C16H22Br2N2 (P-1, triclinic) by r²SCAN+rVV10 → magnitude of e²qQ/h at the Br site 22.0 MHz, highest Br NQR frequency 11.5 MHz